{"compound": "Na₈SrZnW₂N₈(001)", "space_group": "C2", "method": "DFT (r2SCAN)", "IP [eV]": 1.83}
{"compound": "α-EuB₂O₄(001)", "method": "DFT (r2SCAN)", "IP [eV]": 1.58}
{"compound": "PtRuP₈F₂₄(010)", "space_group": "Amm2", "method": "r2SCAN+rVV10", "IP [eV]": 6.04}
{"compound": "PtTl₆Se₂(0001)", "space_group": "R3̄", "method": "r2SCAN+rVV10", "IP [eV]": 4.11}
{"compound": "HfRuTe(110)", "space_group": "F4̄3m", "method": "DFT (r2SCAN)", "IP [eV]": 3.84}
{"compound": "NbO₂Cl(110)", "space_group": "P4/n", "method": "DFT (r2SCAN)", "IP [eV]": 8.22}
{"compound": "MnGe₂O₆(110)", "space_group": "P4₂/mnm", "method": "DFT (r2SCAN)", "IP [eV]": 7.77}
{"compound": "K₄Zn₃H₂F₈(001)", "space_group": "I4/mmm", "method": "DFT (r2SCAN)", "IP [eV]": 4.19}
{"compound": "Ba2RhH6", "space_group": "I4/mmm", "system": "(110) surface", "method": "DFT (r2SCAN)", "IP [eV]": 4.24}
{"compound": "Cu₂Hg₂CdBe₃Al₂Te₁₀(101̄)", "space_group": "C2", "method": "r2SCAN+rVV10", "IP [eV]": 5.24}
{"compound": "CuAl₂BO₆(101)", "space_group": "Pnma", "method": "r2SCAN+U", "IP [eV]": 7.17}
{"compound": "NiMnAl₂O₆(110)", "space_group": "P1̄", "method": "r2SCAN+U", "IP [eV]": 6.66}
{"compound": "CdZnSeS", "space_group": "R3m", "system": "(11-20) surface", "method": "DFT (r2SCAN)", "IP [eV]": 5.83}
{"compound": "4H-SiC(112̄0)", "space_group": "P6₃mc", "experiment": "SiC (phase not stated): ionisation energy 6.5 eV (approximate value)", "method": "DFT (r2SCAN)", "IP [eV]": 5.60}
{"compound": "La₂FeO₄(103)", "space_group": "I4/mmm", "method": "DFT (r2SCAN)", "IP [eV]": 4.23}
{"compound": "Ag2VO3(OH)", "space_group": "P21", "system": "(001) surface", "method": "r2SCAN+rVV10", "IP [eV]": 6.72}
{"compound": "Cr(HF₂)₃(101̄1)", "space_group": "R3̄", "method": "r2SCAN+U+rVV10", "IP [eV]": 7.78}
{"compound": "Ni7Ga16CrS32", "space_group": "C2/m", "system": "(001) surface", "method": "r2SCAN+rVV10", "IP [eV]": 3.71}
{"compound": "scheelite ScVO₄(001)", "method": "DFT (r2SCAN)", "IP [eV]": 8.12}
{"compound": "RbNb3Mo2O14", "space_group": "P-3m1", "system": "(0001) surface", "method": "DFT (r2SCAN)", "IP [eV]": 6.49}
{"compound": "SnSe₂(101̄)", "space_group": "P2/m", "method": "r2SCAN+rVV10", "IP [eV]": 5.72}
{"compound": "ScInTiO₅(101)", "space_group": "Pnma", "method": "DFT (r2SCAN)", "IP [eV]": 6.51}
{"compound": "rock-salt CaTe", "space_group": "Fm-3m", "system": "(100) surface", "method": "r2SCAN+rVV10", "IP [eV]": 4.87}
{"compound": "HgAlSiO₄(OH)", "space_group": "Pnma", "system": "(210) surface plane", "method": "DFT (r2SCAN)", "IP [eV]": 6.89}